DFT-PBEsol run on AlSn4 (Ccce) finished: length of lattice vector a = 6.338 angstrom, lattice constant b = 12.18 angstrom, unit-cell edge length c = 6.613 angstrom, crystal density = 6.530 g cm⁻³, mean NN distance = 2.912 angstrom, separation of the closest pair of atoms = 2.912 angstrom
DFT-r2SCAN run on cubic NbCoSi (F-43m, No. 216) finished: length of lattice vector a = 5.599 angstrom